Formula, Space group, Case, Method, Distance from Zn to N (the nearest N) [Å], Stretching force constant between Zn and N (the nearest N) [eV/Å²], Distance from Zn to N (the 2nd nearest N) [Å], Stretching force constant between Zn and N (the 2nd nearest N) [eV/Å²], Distance from Zn to N (the 3rd nearest N) [Å], Stretching force constant between Zn and N (the 3rd nearest N) [eV/Å²]
BN, F-43m, "interstitial Zn, neutral", r2SCAN, 1.80, 21.5, 1.81, 20.3, 1.83, 18.2